| crystal | space group | method | remark | spin moment of manganese [μB] |
|---|---|---|---|---|
| Sm2Mn3Sb4S12 | C2/m | optB88-vdW | 4f moments left out | 4.06 |